First-principles data

Task: estimate the r2SCAN+rVV10 result for the (201) surface of BiSbS3 (Pnma) (ending in S over Bi).
Answer: isotropic part of the surface stress tensor (positive for tension) 0.1 N/m

Q: What does r2SCAN give for the (0001) face of IrLi2Si3 (P63/mmc, No. 194) (outermost layer half a plane of Si, subsurface Li)?
A: The isotropic part of the surface stress tensor (positive for tension) is 0.2 N/m.

Q: What does r2SCAN+rVV10 give for the (100) face of ordered InSb0.75As0.25 (P-43m, No. 215) (outermost layer half a plane of Sb, subsurface 2 In)?
A: The isotropic part of the surface stress tensor (positive for tension) is 0.9 N/m.

Task: estimate the r2SCAN result for the (011) face of Sc5Sb3 (Pnma, No. 62) (outermost layer Sb, subsurface Sc).
Answer: isotropic part of the surface stress tensor (positive for tension) 0.8 N/m

Task: estimate the r2SCAN result for the (101) surface of orthorhombic Ca2Si (Pnma) (ending in CaSi over Ca).
Answer: isotropic part of the surface stress tensor (positive for tension) 0.0 N/m

Task: estimate the r2SCAN result for the (10-10) face of InCuLu (P-62m, No. 189) (outermost layer half a plane of InCuLu, subsurface In).
Answer: isotropic part of the surface stress tensor (positive for tension) 0.9 N/m

Q: What does r2SCAN give for the (100) face of half-Heusler CdLiAs (outermost layer half a plane of LiCd, subsurface As)?
A: The isotropic part of the surface stress tensor (positive for tension) is 0.0 N/m.

Q: What does r2SCAN give for the (100) surface of ErNiSn (Pnma) (ending in Er over NiSn)?
A: The isotropic part of the surface stress tensor (positive for tension) is 1.2 N/m.

Task: estimate the r2SCAN+U result for the (111) face of cubic MnK2F6 (outermost layer K, subsurface 3 F).
Answer: isotropic part of the surface stress tensor (positive for tension) 0.2 N/m

Q: What does r2SCAN give for the (001) face of AlCd2AgS4 (I-42m, No. 121) (outermost layer half a plane of Cd, subsurface 2 S)?
A: The isotropic part of the surface stress tensor (positive for tension) is -0.1 N/m.

Q: What does r2SCAN give for the (001) face of Ce3CI5 (P-1, No. 2) (outermost layer I, subsurface I and I)?
A: The isotropic part of the surface stress tensor (positive for tension) is 0.0 N/m.

Q: What does r2SCAN give for the (001) face of Cd2GeP4 (Pnma, No. 62) (outermost layer 2 P, subsurface 2 Cd)?
A: The isotropic part of the surface stress tensor (positive for tension) is 0.2 N/m.

Task: estimate the r2SCAN result for the (110) face of omeiite (OsAs2) (Pnnm, No. 58) (outermost layer As, subsurface As and 2 Os).
Answer: isotropic part of the surface stress tensor (positive for tension) 2.9 N/m

Task: estimate the r2SCAN result for the (001) face of Ru3W (Pmmn, No. 59) (outermost layer 2 Ru, subsurface WRu).
Answer: isotropic part of the surface stress tensor (positive for tension) 3.1 N/m

Task: estimate the r2SCAN result for the (110) surface of antiperovskite Mn3RhN (Pm-3m) (ending in half a plane of Mn over MnRhN).
Answer: isotropic part of the surface stress tensor (positive for tension) 1.4 N/m

Task: estimate the r2SCAN+rVV10 result for the (-111) face of PtB2S4O16 (P-1, No. 2) (outermost layer O, subsurface BO).
Answer: isotropic part of the surface stress tensor (positive for tension) 0.1 N/m

Q: What does r2SCAN+U give for the (11-20) face of CrIn3F6 (R-3, No. 148) (outermost layer In, subsurface In, 4 F, In and F)?
A: The isotropic part of the surface stress tensor (positive for tension) is 0.1 N/m.

Task: estimate the r2SCAN+rVV10 result for the (10-10) face of Sc2SbTe (P63/mmc, No. 194) (outermost layer Te (out of Sc2Te), subsurface 2 Sc (out of Sc2Te) and 2 Sb).
Answer: isotropic part of the surface stress tensor (positive for tension) 0.6 N/m

Q: What does r2SCAN+U give for the (100) face of orthorhombic Mn2Ca3O7 (Cmc21, No. 36) (outermost layer O, subsurface Ca)?
A: The isotropic part of the surface stress tensor (positive for tension) is 1.5 N/m.

Q: What does r2SCAN give for the (114) surface of Ta6MoPt (I4/mmm) (ending in Ta6MoPt over Ta6MoPt)?
A: The isotropic part of the surface stress tensor (positive for tension) is 3.3 N/m.

Task: estimate the r2SCAN result for the (010) face of Ta2C (Pnnm, No. 58) (outermost layer Ta, subsurface C).
Answer: isotropic part of the surface stress tensor (positive for tension) 1.7 N/m

Q: What does r2SCAN give for the (20-1) face of β-AlGaO3 (outermost layer half a plane of Al, subsurface 2 O)?
A: The isotropic part of the surface stress tensor (positive for tension) is -2.3 N/m.

Task: estimate the r2SCAN result for the (010) face of ZnRh3Mg2 (Cmmm, No. 65) (outermost layer MgRh, subsurface RhZn).
Answer: isotropic part of the surface stress tensor (positive for tension) 1.5 N/m

Q: What does r2SCAN give for the (010) surface of Cs2Li2GeO4 (P-1) (ending in CsO over Li)?
A: The isotropic part of the surface stress tensor (positive for tension) is 0.4 N/m.